HfTiNbPb in #99 by HSE06 -> density of states within about 0.2 eV of the Fermi level 0.440 states/eV per atom, mean Fermi velocity 5.202 10⁵ m/s, shear modulus (Hill average) 56.96 GPa, Young's modulus (Hill average) 148.3 GPa, elastic constant C11 185.4 GPa, elastic constant C12 109.2 GPa
AgAl5 in P-3m1 by WC -> density of states within about 0.2 eV of the Fermi level 0.400 states/eV per atom
Co₇Au in #225 by r2SCAN (remark: doubtful: the cell is unstable against strain in DFT) -> elastic constant C11 174.0 GPa, elastic constant C12 197.6 GPa, elastic constant C44 125.6 GPa
Rh2O3(II)-type Fe2O3 in Pbcn, -2.25% biaxial strain in the (100) plane by SevenNet-0 (machine-learned potential) -> energy relative to the unstrained cell 7.062 meV/atom, mean in-plane stress, positive in tension -4.792 GPa
La3TiSb5 in P63/mcm, -2% uniaxial strain along [11-20] by PBEsol (remark: doubtful) -> density of states within about 0.4 eV of the Fermi level 0.450 states/eV per atom, energy relative to the unstrained cell 3.017 meV/atom
Pt5SSe8Te in P3m1, +2% biaxial strain in the (0001) plane, other dimensions held by LDA -> calculated band gap 0.00 eV
MnFeZn₄ in #71, +2.25% shear, axes [100] and [001] by PBEsol -> density of states within about 0.2 eV of the Fermi level 0.559 states/eV per atom, spin polarisation near the Fermi level -43.07 %, largest spin moment on one atom 3.175 μB, energy relative to the unstrained cell 1.324 meV/atom, shear stress 1.417 GPa
BaSe₂Mo₂O₁₁ in #36, (010)-plane biaxial strain: +0.75% by optB88-vdW -> energy relative to the unstrained cell 0.366 meV/atom, mean in-plane stress, positive in tension 0.768 GPa
Sn3HfS3Se5 in P3m1, +2% biaxial strain in the (0001) plane, other dimensions held by HSE06 -> onset of strong absorption (10 per μm) 2.334 eV, reflectance at 589 nm 30.83 %, refractive index at 589 nm 3.485, extinction coefficient at 589 nm 0.195, refractive index at 193 nm 2.382, extinction coefficient at 193 nm 2.257
CdSnSSe in #25 by optB86b-vdW -> density of states within about 0.2 eV of the Fermi level 0.255 states/eV per atom
C₂H₈FN₄O₄P in #9, at 3 GPa by HSE06+D3(BJ) -> calculated smallest direct gap 6.583 eV
KBe₂BO₃Cl₂ in #155 by SCAN -> mean electron effective mass 0.49 electron masses